Calculated properties

[LDA] trigonal Pb1 Si1 Sn2 (P3m1, #156), under 1.5 GPa: density of electronic states g(E) within roughly 0.2 eV on either side of the Fermi level = 0.142 states/eV per atom
[HSE06] trigonal Hf2 N4 Ti3 (P-3m1, #164): density of electronic states g(E) within roughly 0.2 eV on either side of the Fermi level = 0.332 states/eV per atom
[TM] tetragonal Al2 Ca1 Mg2 (I4/mmm, #139): density of electronic states g(E) within roughly 0.2 eV on either side of the Fermi level = 0.450 states/eV per atom
[r2SCAN] MoVS2Se2 (P3m1): density of electronic states g(E) within roughly 0.2 eV on either side of the Fermi level = 0.135 states/eV per atom, spin polarization near EF = -63.04 %, largest local magnetic moment (spin contribution) = 1.042 μB